Within r2SCAN+D3(BJ), V2Pt2S6TeSe (No. 1) (spin polarization neglected) is found to have a volume of 19.5 Å³/atom. K2AgLaCl6 (Fm-3m) was studied in PET-OMat-S+D3(BJ) (machine-learned potential), where its volume equals 31.6 Å³/atom.